DFT results

| Crystal | Space group | Method | Remark | ΔE_mix vs. F4̄3m BeSe and F4̄3m CdSe [meV/atom] |
|---|---|---|---|---|
| BeCdSe2 | P-4m2 | rVV10 | doubtful: the cell and its end members may not have kept one structure | 73.80 |